Relaxed structures from a DFT study of C on O's site next to F on O's site in HfO2 (Pca21); on the O site with 3 Hf at a mean 2.10 Å and the O site with 3 Hf at a mean 2.10 Å

They can include metastable forms, forms that only their symmetry keeps from distorting, and reference structures, such as a clean host or a free molecule. Many lattices were held, and may come from another functional. Learned potentials proposed many of the starting structures, and made any amorphous part.

A supercell with the defect (1 C, 1 F, 48 Hf and 94 O atoms, charge +2, net moment 1 μB), relaxed in HSE06:
144
Lattice="-5.2461 -10.0602 5.0588 -5.2461 5.0301 -10.1176 5.2461 -5.0301 -10.1176" pbc="T T T"
Hf -0.189 -1.143 -17.746
O -1.408 -4.978 -16.477
O -1.369 0.319 -16.492
O -2.594 -2.728 -15.932
C -1.198 -2.404 -15.88
Hf -2.446 -6.227 -15.16
Hf 0.206 -3.981 -15.175
Hf -2.487 -0.797 -15.212
O -3.889 -5.264 -13.902
O -1.265 -4.823 -13.894
O -1.192 0.178 -13.904
O -3.858 -0.128 -13.848
O -4.443 -2.833 -13.456
O -1.927 -7.208 -13.351
O 0.658 -2.851 -13.386
O -4.549 -7.915 -13.344
F -1.968 -2.12 -13.242
Hf -2.796 -8.904 -12.63
Hf -5.438 -6.25 -12.615
Hf -0.179 -6.235 -12.623
Hf -2.857 -3.965 -12.605
Hf 2.43 -3.858 -12.647
Hf -0.092 -1.135 -12.601
Hf -2.811 1.229 -12.575
O -4.064 -10.285 -11.359
O -1.424 -9.88 -11.359
O -4.029 -5.222 -11.39
O 1.199 -5.21 -11.387
O -1.421 -4.865 -11.37
O 3.827 -4.818 -11.394
O -4.039 -0.181 -11.358
O -1.405 0.181 -11.39
O -3.348 -2.86 -10.873
O 1.9 -2.853 -10.851
O -5.956 -2.194 -10.857
O -0.716 -2.178 -10.868
O -3.32 -7.898 -10.828
O -5.934 -7.172 -10.795
O -0.694 -7.21 -10.811
O -3.337 2.184 -10.813
Hf -2.454 -11.25 -10.097
Hf -5.032 -8.856 -10.1
Hf 0.188 -8.896 -10.087
Hf -2.435 -6.217 -10.086
Hf 2.792 -6.201 -10.134
Hf -5.086 -3.866 -10.097
Hf 0.151 -3.859 -10.122
Hf -2.46 -1.177 -10.112
Hf -5.083 1.186 -10.108
O -3.834 -5.233 -8.859
O 1.399 -5.215 -8.863
O -1.216 -4.845 -8.851
O 4.018 -4.838 -8.879
O -6.455 0.173 -8.864
O -1.227 0.196 -8.865
O -3.818 -10.237 -8.832
O -1.194 -9.877 -8.827
O -6.467 -4.85 -8.849
O -3.846 -0.186 -8.847
O 3.361 -7.203 -8.374
O -1.922 -12.225 -8.284
O -4.52 -7.886 -8.288
O 0.776 -7.893 -8.267
O -7.159 -7.2 -8.296
O -1.883 -7.209 -8.297
O -4.528 -2.889 -8.31
O 0.7 -2.837 -8.331
O -7.146 -2.197 -8.334
O -1.919 -2.178 -8.321
O -4.543 2.188 -8.316
Hf 2.544 -8.935 -7.659
Hf -0.161 -11.225 -7.558
Hf -2.778 -8.876 -7.571
Hf -5.419 -6.196 -7.578
Hf -0.157 -6.214 -7.601
Hf -8.05 -3.86 -7.588
Hf -2.788 -3.873 -7.577
Hf 2.412 -3.817 -7.633
Hf -5.413 -1.219 -7.585
Hf -0.193 -1.15 -7.596
Hf -2.813 1.178 -7.591
O -4.032 -10.235 -6.31
O 1.212 -10.059 -6.301
O -1.437 -9.885 -6.297
O -9.28 -5.203 -6.317
O -4.02 -5.235 -6.324
O 1.21 -5.183 -6.336
O -1.394 -4.868 -6.318
O -6.655 -4.839 -6.318
O -4.004 -0.244 -6.332
O -1.419 0.196 -6.33
O -3.292 -7.895 -5.76
O -5.956 -7.2 -5.775
O -0.574 -7.223 -5.781
O -3.317 -2.887 -5.769
O 1.925 -2.886 -5.757
O -8.605 -2.816 -5.81
O -5.944 -2.207 -5.752
O -0.713 -2.164 -5.795
O -3.429 2.183 -5.779
O -0.696 -12.199 -5.746
Hf 0.168 -13.909 -5.059
Hf -2.446 -1.192 -5.059
Hf -2.477 -11.249 -5.049
Hf 0.055 -8.954 -4.972
Hf -5.076 -8.862 -5.035
Hf -7.689 -6.187 -5.042
Hf -2.428 -6.204 -5.041
Hf -5.058 -3.88 -5.045
Hf 0.135 -3.81 -5.026
O -3.849 -10.245 -3.792
O -1.244 -9.895 -3.767
O -9.093 -5.214 -3.792
O -3.817 -5.242 -3.788
O -1.205 -4.861 -3.786
O -6.462 -4.848 -3.781
O -3.852 -0.232 -3.776
O -1.239 0.189 -3.802
O -1.863 -7.249 -3.275
O -1.91 -2.189 -3.264
O -1.924 -12.223 -3.246
O -4.54 -7.884 -3.239
O -7.167 -7.201 -3.244
O -4.546 -2.883 -3.229
O 0.703 -2.822 -3.244
Hf -2.819 -8.892 -2.506
Hf -5.431 -6.206 -2.505
Hf -0.163 -6.209 -2.514
Hf -2.798 -3.862 -2.516
Hf -0.187 -1.151 -2.522
O -4.043 -10.259 -1.261
O -1.418 -9.879 -1.259
O -4.044 -5.223 -1.251
O -1.411 -4.862 -1.269
O -3.352 -7.891 -0.727
O -5.991 -7.22 -0.716
O -3.327 -2.869 -0.715
O -0.712 -2.164 -0.743
Hf -2.459 -11.233 0.018
Hf -5.088 -8.893 0.011
Hf -2.451 -6.228 -0.009
O -3.846 -10.238 1.265
O -3.82 -5.25 1.274
O -4.552 -7.882 1.814
